Calculated properties

Crystal & Space group & Functional & Energy of formation of the compound per atom of zinc at the RPA level [eV] \\
\hline
MoSi2-type Ti2Zn & I4/mmm & derived from the RPA on formation and cohesion (on r2SCAN's orbitals) & -0.52 \\
C15 ZrZn2 & Fd-3m & derived from the RPA on formation and cohesion (on r2SCAN's orbitals) & -0.42 \\
C14 TiZn$_2$ & - & derived from the RPA on formation and cohesion (on r2SCAN's orbitals) & -0.23 \\
TaZn3 & Pm-3m & derived from the RPA on formation and cohesion (on r2SCAN's orbitals) & -0.11 \\